We ran rSCAN on ordered Mo0.75W0.25Si2(010) surface (Immm) (3.9-Å-thick slab) and found that its WF is 4.58 eV.